Simulation summary

compound  space group  case  method  remark  result
dissociative electron attachment to gas-phase BCl2(NH3) producing BCl2⁻ and NH3  -  -  r²SCAN-D4//ωB97X-D3(BJ)  not checked against measurements  thermodynamic threshold (T = 0 K) 0.01 eV
polar orthorhombic (Pca21) HfO2 with Y on 12.5% of the cation sites and compensating vacancies on 3.12% of the O sites, with the dopants clustered on neighbouring sites  -  stress-free, Hf28Y4O62 cell, single domain, axis 1 the long one and 3 along the polarization as counted from fluorite  DFT (PBEsol)  not checked against measurements; functionals disagree widely  piezoelectric stress constant e33 0.24 C/m²
indium gallium zinc oxide (InGaZnO4)  P2/m, no. 10  O-Sn pair (O_{i}–Sn_{Ga}), Ga and Zn ordered in rows, charge -1  DFT (r2SCAN)  -  q_Bader(O) averaged over 2 atoms 3.1 Å from the defect center -1.26 e; q_Bader(Zn) averaged over 2 atoms 3.2 Å from the defect center 1.34 e; Bader effective charge of an individual O atom at a distance of 3.3 Å from the defect center -1.31 e; Bader effective charge of an individual In atom at a distance of 3.9 Å from the defect center 1.94 e; Bader effective charge of an individual Ga atom at a distance of 4.0 Å from the defect center 1.92 e; Bader effective charge of an individual O atom at a distance of 4.4 Å from the defect center -1.31 e
fourth transition state in the aqueous cleavage of the Al-O bond of Al(OH)2(H2O)-OSi(OH)3 (a cluster model of a silicate of Al) by H3PO4  -  3 further explicit waters, etchant at 1 mol/L, a path on which the metal first binds the new group; at this point: Al-O breaks  ωB97M-V/SMD//B3LYP-D4  -  WBI of the Al–O bond to the leaving group 0.09; intrinsic atomic orbital partial charge on the central aluminum atom 1.55 e; IAO atomic charge on the departing O atom -0.90 e
monoclinic hafnium(IV) oxide  P2_1/c, no. 14  vacancy-Zr pair (V_{O}–Zr_{Hf}), on the O site with 3 Hf neighbours at a mean 2.08 Å, net spin 0 μB at charge +2 and 1 μB at charge +1  DD-r²SCAN  the host also self-traps holes; such barriers missed their lab check, and real ones can be far lower  classical hole capture barrier at charge +1 from the configuration coordinate diagram 1.79 eV; Marcus activation energy for hole capture by the defect in charge state +1 1.52 eV
4H-carborundum  -  H-C pair (H_{i}–C_{Si}), on the hexagonal site of Si, net spin 0 μB at charge +1 and 1 μB at charge 0, in a metastable form at charge +1  HISS  -  total mass-weighted distortion ΔQ (+1/0) 0.61 amu^½ Å; largest shift in atomic position between the relaxed +1 and 0 charge states 0.06 angstrom
gallium zinc oxide (amorphous, 1 Ga per 2 Zn)  -  Ga atom (bonded to 4 O; 3.80 Å from the defect) at interstitial H (charge -1; as a hydroxyl; nearest metals Ga at 2.3 Å, Zn at 2.3 Å, Zn at 2.4 Å, Zn at 2.6 Å and Zn at 2.7 Å)  DFT (r2SCAN)  such values missed their lab check; a learned potential made the glass; metals trap two of the electrons, and in HSE06 such forms are almost never as stable as charge +1; includes a lasting rearrangement of the glass  ⁷¹Ga NMR quadrupolar coupling parameter C_Q 26.3 MHz; quadrupolar asymmetry parameter ηQ 0.21
interstitial O in a stack of orthorhombic Hf0.5Zr0.5O2 between TiN(111) electrodes with 5.6 more O per nm²  -  7.5 Å from the electrode's outer plane at interface 1, in the orthorhombic Hf0.5Zr0.5O2, 6.3×10¹³ per cm²  DFT (r2SCAN)  one site in one model  number of electrons transferred from the defect to the electrode (Bader) -0.76; atoms-in-molecules (AIM) net charge on the oxygen atom -1.33 e; shortest interatomic distance from the O atom to a bonded neighbor, Hf 2.02 angstrom